At the r2SCAN level, rubidium arsenate in Pnma shows a bulk modulus of 35 GPa.

At the r2SCAN level, FeRh₂Se₄ in C2/m shows a bulk modulus of 80 GPa.

At the r2SCAN+U level, SrV4O8 in C2/m shows a bulk modulus of 83 GPa.

According to r2SCAN+rVV10, La₄BiAs₃ in Pmmm has a bulk modulus of 66 GPa.

According to r2SCAN+rVV10, C₁₄H₁₈CdO₁₂S₂ in P1̄ has a bulk modulus of 26 GPa.

According to r2SCAN, YNi₄Sn in F4̄3m has a bulk modulus of 149 GPa.

At the r2SCAN+rVV10 level, BaRhAgSb2 in P4/nmm shows a bulk modulus of 78 GPa.

At the r2SCAN+rVV10 level, ZrSe₂S in P2₁/m shows a bulk modulus of 40 GPa.

According to r2SCAN, Y2Ni2Cu in C2/c has a bulk modulus of 94 GPa.

According to r2SCAN+rVV10, Y5Se5S2 in C2/m has a bulk modulus of 76 GPa.

At the r2SCAN level, W₂Al₃Ge in P1 shows a bulk modulus of 181 GPa.

According to r2SCAN, Sr₄In₃ in R3̄ has a bulk modulus of 28 GPa.

At the r2SCAN level, Rh₉Ir₂Cu in P4/mmm shows a bulk modulus of 283 GPa.

According to r2SCAN, La₂Ir₄ZnAs₃ in P4̄m2 has a bulk modulus of 163 GPa.

According to r2SCAN, CaTaF7 in P21/m has a bulk modulus of 65 GPa.

According to r2SCAN, Mg₅Pt₄Zn₄ in I4/m has a bulk modulus of 98 GPa.

At the r2SCAN level, YRh₂IrC in P4/mmm shows a bulk modulus of 223 GPa.

According to r2SCAN, LuNiP in P6₃/mmc has a bulk modulus of 140 GPa.

According to r2SCAN, TaRhZn₂ in P4mm has a bulk modulus of 158 GPa.

At the r2SCAN+U level, Co₄B₆O₁₃ in I4̄3m shows a bulk modulus of 197 GPa.

According to r2SCAN, SrYAuS₃ in Cmcm has a bulk modulus of 60 GPa.

According to r2SCAN, CoIrGa₂ in Fm3̄m has a bulk modulus of 200 GPa.

At the r2SCAN level, La3NiPd2Sn3 in P-62m shows a bulk modulus of 87 GPa.

At the r2SCAN+rVV10 level, SrGaAs in Pnma shows a bulk modulus of 47 GPa.